Computed values

r²SCAN50 gives an arsenic atom occupying a nitrogen lattice site (site 1 of 3) in Ba₅CrN₅ [#12] (1 out of 20) (remark: doubtful) a theoretical largest energy gap near the Fermi level of 1.966 eV.

PET-OMat-S (machine-learned potential) gives a neutral N vacancy (site 1 of 3) in Hf5ZrN5 [C2/m] (33-atom cell, from the pure elements) a ΔEf of 3.3 eV.